DFT results

DFT (LDA) predicts that SnTiPbSrO<sub>6</sub> (Pmm2) (-1.5% biaxial strain in the (001) plane) has a theoretical direct band gap of 2.909 eV.